Calculated properties

| crystal | space group | system | functional | remark | result |
|---|---|---|---|---|---|
| B-tantalum(V) oxide | C2/c | zirconium on the tantalum site | r2SCAN with HSE06 band edges | this method missed its lab check | maximum stable charge state, q_max 1 e; lowest charge state that is stable -1 e |
| tetragonal CaAl4 | I4/mmm | aluminum vacancy, site of multiplicity 4 and symmetry -4m2 | r2SCAN + dilute-defect thermodynamics with r2SCAN vibrations | this method missed its lab check on diffusion in compounds | base-10 logarithm of the equilibrium number of defects per lattice site at 400 °C in the stoichiometric compound -6.3; log10 ceq (per lattice site) at 400 °C, Al-rich by 0.2 at.% -7.2; log10 ceq (per lattice site) at 400 °C, Ca-rich by 0.2 at.% -3.1 |
| a-SiO2 with an OH site density of 4.1 sites/nm² | - | inhibitor layer of benzaldehyde (bound by benzaldehyde + H* → C7H7O*), 1.45 nm² cell | rev-vdW-DF2//r2SCAN+rVV10 | r2SCAN+rVV10 missed its lab check on layers' densities and losses; one patch of a glass that a learned potential made; the slab has a lower form; this layer may not form | saturation coverage, until sites run out or further molecules gain over 0.5 eV less than the first 3.4 molecules per nm² |
| *CHCO → *CHC + *O over Pt(111) | - | - | rev-vdW-DF2 | this method missed its lab check | activation barrier relative to the adsorbed reactant 2.82 eV |
| cubic Au (gold) | Fm-3m | free-standing 1.52 nm diameter [110] nanowire, 30 atoms per repeat, 300 K, current along the wire, by projection on atomic spheres | DFT-r2SCAN | - | ballistic conductance projected onto the under-coordinated atoms, normalised to the total 56.0 % |
| cubic RhAl (rhodium aluminide) | Pm-3m | free-standing 0.63 nm thick (110) film, 3 atomic layers, with 8 F atoms/nm² adsorbed in an ordered layer on the top face | PBEsol on rescaled r2SCAN geometries | - | Fermi-level DOS normalized per conductor atom 0.351 states/(eV atom) |
| polar orthorhombic (Pca21) ZrO2 with Sn on 3.12% of the cation sites and uncompensated vacancies on 1.56% of the O sites | - | stress-free, one quasi-random Zr31SnO63 cell | DFT-r2SCAN | not checked against measurements | unit-cell parameter a 5.298 Å; lattice constant b 5.065 Å; cell length c 5.107 Å |
| initially bare TiN(100), then modified (added Cl: 11.2 per nm²) | - | recoil ejection of Cl from the surface, kick along the outward normal to the Cl atom, which has 1 Cl-Ti bond to the surface and is outermost, 0.71 nm² cell at 0 K, one trajectory after a recoil of 3.312 eV | r2SCAN molecular dynamics | the fragment may still share charge with the slab where its flight was stopped | ΔPE at 14.25 fs 0.88 eV; ΔPE at 27.6 fs 1.72 eV; ΔPE at 47.24 fs 2.25 eV; ΔPE at 72.51 fs 2.30 eV |
| InGaZnO4 (space group R3m) doped with 1.4×10²¹ cm⁻³ Sn on 11.1% of the Ga sites | - | crystal with Ga and Zn in separate layers, periodic array of neutral dopants, at the undoped r2SCAN lattice, no spin-orbit coupling | TASK on r2SCAN geometries | the same calculation in HSE06 missed its lab check | computed change in Eg with doping (host-like valence edge to host-like conduction edge) -0.228 eV |
| Cu(100) bearing 1.0 terrace Cl per nm² | - | etch step *CuCl + *Cl → CuCl2(g) (the Cu is an adatom, and takes Cl from the terrace), 1.01 nm² cell | r2SCAN+rVV10 | - | net Bader charge on the reacting Cl atom at the saddle point -0.57 e |
| gas-phase reaction SiBr3Cl → SiBr3 + Cl | - | - | ωB97M-V//PBE0-D3(BJ) | not checked against measurements | ΔrH(298 K) 444.2 kJ mol⁻¹ |
| BN | F-43m | twin lamella three spacings thick on (111), both faces together | PBEsol on r2SCAN geometries | - | electron potential energy discontinuity at the fault, positive if higher on the cation-face side 0.080 eV |
| 4H-carborundum | P63mc | carbon antisite on the silicon site adjacent to arsenic on the silicon site, 4H polytype, charge +1, C1 symmetry, local vibrational mode: the 3rd highest of 6 found about its light atoms, mostly of atoms other than the defect's C, in a phonon gap | DFT-r2SCAN | its lab check passed, but had no case like this; the defect has a further local mode, which wasn't calculated | ¹²C→¹³C isotope shift of the harmonic frequency for the defect's C atom -0.4 cm⁻¹ |
| interstitial N at the coincidence interface of RuAl(110) with N-terminated TiN(111) | - | most stable interstitial site, one solute atom per 1.64 nm², matched at 13:21 surface cells, rotated by 11.3°, TiN strained by 1.7% and -1.2% | DFT-r2SCAN | not checked against measurements; an idealized interface, with no sites tried inside the TiN | E_seg relative to a bulk RuAl interstitial site (negative = bound) -0.19 eV |
| (2×1)-reconstructed Si(100) carrying one Br on every dimer atom | - | etch step (*Si)2SiBr2 + HBr(g) → (*Si)SiBr3 + *SiH (HBr breaking the Si-Si back bond; once the site has reacted with 1 HBr), 1.18 nm² cell | transition-state theory on HSE06-D3(BJ)//r2SCAN+rVV10 | r2SCAN+rVV10 missed its lab check on barriers; a lower path may exist; includes the strain of a crowded layer | log10 of the rate of passing over the activation barrier in s⁻¹ per available site, gas reactant at 1 Torr, 25 °C -25.2; log10 of the rate of passing over the activation barrier in s⁻¹ per available site, gas reactant at 1 Torr, 250 °C -13.4; log10 of the rate of passing over the activation barrier in s⁻¹ per available site, gas reactant at 1 Torr, 600 °C -7.1; common logarithm of the elementary-step rate constant in s⁻¹ at 25 °C, referenced to the adsorbed state -20.1; common logarithm of the elementary-step rate constant in s⁻¹ at 250 °C, referenced to the adsorbed state -6.7; common logarithm of the elementary-step rate constant in s⁻¹ at 600 °C, referenced to the adsorbed state 0.4 |
| O2 on the Si-terminated C49-TiSi2(021) surface (a < c < b) | - | - | rev-vdW-DF2 | this method missed its lab check; some starts fell apart, so it may be short-lived | adsorbate binding energy (negative = attractive) -2.81 eV; ΔE_form (ref. H2O(g) and H2(g)) 2.04 eV |
| 2H-MoSe2 (P63/mmc) with Cl on 6.25% of the Se sites (2.0×10²¹ cm⁻³) | - | bulk layered crystal, periodic array of neutral dopants, at the undoped r2SCAN+rVV10 lattice, site symmetry 3m | r2SCAN+rVV10 | not checked against measurements | mean nearest-neighbour distance of chlorine 2.529 Å; off-centre displacement of chlorine 0.03 Å; average bond length of the replaced host atom before doping 2.530 Å |
| clean W(110) surface | - | bis(tert-butylimido)bis(dimethylamido)molybdenum adsorbed on a full inhibitor layer of ethanol (bound by EtOH → C2H5O* + ½ H2; 6.7 per nm²), 1.48 nm² cell | transition-state theory on r2SCAN+rVV10 | not checked against measurements; with estimated vibrations | Arrhenius activation energy Ea,des for desorption of the intact molecule, T = 250 °C 0.70 eV; base-10 logarithm of the Arrhenius A factor for non-dissociative desorption in s⁻¹ at 250 °C 19.7; 150 °C rate constant for desorption as the intact molecule, as log10(k/s⁻¹) 11.4; 250 °C rate constant for desorption as the intact molecule, as log10(k/s⁻¹) 13.0 |
| fourth transition state in the aqueous cleavage of the Si-Si bond of Si(SiH3)2(OH)-SiH3 (a cluster model of silicon) by water | - | 4 further explicit waters, in pure water, associative path; at this point: 2 H transfers | B3LYP-D4/C-PCM | - | Si-Si bond distance (bond to the leaving group) 3.965 Å; imaginary frequency (absolute value) 735 cm⁻¹ |
| Sc in place of Al paired with Sc in place of Al at the 180° domain wall on (10-10) in wurtzite AlN | - | the zigzag inversion boundary IDB*, charge 0, defect at (0.333, 0.667, 0) and (0.333, -0.333, 0) of the non-polar parent's cell, one defect per 93 Å² of wall, wall moving held flat | PBEsol on r2SCAN+rVV10 geometries | not checked against measurements | barrier to the wall stepping through the defect in the more favorable direction 2.708 eV; ΔE‡ of the domain-wall step through the defect, harder direction 2.898 eV; overall barrier to wall passage through the defect, lower-barrier direction 2.994 eV; highest overall energy barrier for domain-wall motion past the defect in the harder direction 3.025 eV; Eb of the pristine domain wall (same wall area) 2.868 eV |
| IrCl2_ad → IrCl_ad + Cl_ad on IrSi (011) (Si-terminated, axes b < a < c) | - | - | harmonic transition-state theory on optB88-vdW//rev-vdW-DF2 | the same calculation in rev-vdW-DF2 missed its lab check on barriers; the saddle has no imaginary mode on a rigid slab | log10 of the rate constant of the forward reaction in s⁻¹ at 200 °C 12.9; log10 of the rate constant of the forward reaction in s⁻¹ at 300 °C 12.8; log10 of the rate constant of the forward reaction in s⁻¹ at 400 °C 12.8; log10 of the reverse rate constant in s⁻¹ at 300 °C, per site at unit coverages 7.2 |
| gaseous CHFBr2⁻ | - | doublet, in loosely held pieces, anion of: dibromofluoromethane | ωB97X-D3(BJ) | - | net atomic charge of carbon in the Hirshfeld scheme -0.04 e; net atomic charge of hydrogen in the Hirshfeld scheme 0.04 e; net atomic charge of fluorine in the Hirshfeld scheme -0.10 e; least positive bromine partial atomic charge (Hirshfeld) -0.82 e; maximum Hirshfeld atomic charge q_max(Br) -0.08 e; spin population (Hirshfeld) of the carbon atom 0.70 |
| N_O in amorphous In-Ga-Zn-O (In:Ga:Zn = 4:2:3) | - | charge +1, as N bonded to an O, with O bonded to In at 2.15 Å, Ga at 2.33 Å, In at 2.58 Å, and N bonded to In at 2.08 Å, In at 2.22 Å, In at 2.25 Å | DFT-r2SCAN | a learned potential made the glass | O–N bond distance 1.524 Å; ω_max of the defect (harmonic, host fixed) 740 cm⁻¹; net Bader charge of that oxygen atom -0.91 e; net Bader charge of that nitrogen atom -0.85 e |
| InGaZnO4 (amorphous, low density, 5.53 g/cm³) | - | O atom (bonded to 2 Ga and 1 Zn; 2.46 Å from the defect) at an O vacancy holding one H (charge -1; as H on metal; the missing O was bonded to 2 In and 1 Ga; nearest metals In at 1.4 Å, In at 2.1 Å, Ga at 2.7 Å, Ga at 3.2 Å and Zn at 3.2 Å) | LAK on r2SCAN geometries | such values missed their lab check; a learned potential made the glass; it may ionize in a larger cell; metals trap two of the electrons, and in HSE06 such forms are almost never as stable as charge +1 | ¹⁷O quadrupole coupling C_Q (eQV_zz/h) -3.69 MHz |
| TS2 for cleavage of the Si–N bond of Si(NHSiH3)(OH)2–NHSiH3 (silicon nitride cluster model) by aqueous H3PO4 | - | 3 further explicit waters, etchant at 1 mol/L, associative path; at this point: Si-N breaks | B3LYP-D4/C-PCM | - | length of the Si–N bond to the leaving group 2.595 Å; imaginary frequency (absolute value) 103 cm⁻¹ |
| tetragonal AlRe2 | I4/mmm | aluminum antisite on the rhenium site | RPBE + dilute-defect thermodynamics | not checked against measurements | low-T effective defect formation energy, E_f^eff, for the on-stoichiometry crystal 1.30 eV |
| the gas-phase dissociation SnF4(NHMe2)⁺ (in loosely held pieces) → SnF4⁺ + HNMe2 | - | - | ωB97M-V//ωB97X-D3(BJ) | not checked against measurements | dissociation energy (T = 0 K) 6.20 eV |
| monoclinic HfZrO4 (hafnium zirconate) | Pc | magnesium on the hafnium site, net spin 1 μB at charge +1 and 0 μB at charge 0, in a metastable form at charge 0 | DFT-r2SCAN | the same atoms are lower as another defect; from an extrapolated curve; such barriers missed their lab check, and real ones can be far lower | Marcus barrier for conduction-band electron capture by the +1 charge state 2.47 eV |
| amorphous indium gallium zinc oxide with an atomic ratio of In:Ga:Zn = 1:2:1 | - | O atom (bonded to 1 In, 1 Ga and 2 Zn; 3.16 Å from the defect) at an O vacancy (charge 0; the missing O was bonded to 1 In, 2 Ga and 1 Zn; nearest metals Ga at 1.6 Å, In at 1.6 Å, Zn at 1.9 Å, Ga at 3.2 Å and Ga at 3.2 Å) | HSE06 on r2SCAN geometries | such values missed their lab check; a learned potential made the glass; includes a lasting rearrangement of the glass | ¹⁷O quadrupole coupling C_Q (eQV_zz/h) 2.28 MHz |
| second transition state in the aqueous cleavage of the Si-N bond of SiF-NH at a corner of the cage Si4(NH)6, whose other corners bear H (a cluster model of silicon nitride) by OH⁻ | - | 3 further explicit waters, etchant at 1 mol/L, associative path; at this point: H transfer | ωB97M-V/SMD//B3LYP-D4 | - | bond order (Wiberg) of the Si–N linkage to the departing fragment 0.50; IAO partial charge of the central Si 1.78 e; partial charge on the leaving nitrogen from intrinsic atomic orbital analysis -1.07 e |
| cubic Rh (metallic rhodium) | Fm-3m | H trapped at a vacancy | RPBE on rescaled r2SCAN geometries | not checked against measurements | log₁₀ cv for 50% H trapping at 100 °C (cv in vacancies per host atom) -5.7; log₁₀ cv for 50% H trapping at 400 °C (cv in vacancies per host atom) -3.5; log₁₀ cv for 50% H trapping at 800 °C (cv in vacancies per host atom) -2.4 |
| gas-phase dissociative ionization e⁻ + HfCl2(NEt2) → HfCl2 + NEt2⁺ (rearranged) + 2 e⁻ | - | - | ωB97M-V//ωB97X-D3(BJ) | not checked against measurements | 0 K thermochemical threshold energy 9.01 eV |